We ran DFT-PBEsol on ordered Ta0.5Nb0.5Zn2Tl (P4/mmm, No. 123) (superlattice with 2/2 periodicity) and found that its refractive index at 193 nm is 1.086 and its 193 nm extinction coefficient is 3.179. We ran DFT-r2SCAN on the Ag-Au-In-Bi compound AgAu2InBi2 (P-4m2, No. 115) (remark: doubtful: two programs disagree under PBEsol) and found that its refractive index at 193 nm is 0.946. When yttrium selenide (YSe2) (Immm, No. 71) is calculated with DFT (LDA), the refractive index at 193 nm is 1.684 and the 193 nm extinction coefficient is 2.196. When the Pt-Cu compound PtCu3 (I4/mmm, No. 139) is calculated with DFT-PBEsol (remark: doubtful: two programs disagree under PBEsol), the refractive index at 193 nm is 1.314. We ran DFT-r2SCAN on silver antimonide (AgSb) (Pmma, No. 51) and found that its refractive index at 193 nm is 0.932 and its 193 nm extinction coefficient is 1.888.